Computed values

| formula | space group | system | theory | result |
|---|---|---|---|---|
| Pt10GeSi4 | C2/m | Cu substituting for Pt (next to 1 Ge, 6 Pt and 3 Si), 10% Cu | optB86b-vdW | density of states within about 0.4 eV of the Fermi level 0.305 states/eV per atom |
| LiAs (lithium monoarsenide) | P21/c | (010) slab, 10.5 Å thick layer | WC | theoretical band gap 0.00 eV |